Calculated properties

La6BiSb3Te2 (space group P-1), K dopant on a La site (next to 1 Bi, 3 Sb and 2 Te), 1/18 substitution by DFT-PBEsol → electronic density of states near the Fermi level (within about 0.4 eV) 0.336 states/eV per atom
Zr3Ir (space group Pm-3n) by DFT-r2SCAN → electronic density of states near the Fermi level (within about 0.4 eV) 1.149 states/eV per atom
WAs2 (tungsten diarsenide) (space group C2/m) by TM → electronic density of states near the Fermi level (within about 0.4 eV) 0.402 states/eV per atom
SrPt3Si2 (space group P63/mmc), neutral Si-on-Pt antisite defect (12-fold site), supercell of 36 atoms by MS-PBEl (remark: doubtful) → electronic density of states near the Fermi level (within about 0.4 eV) 0.359 states/eV per atom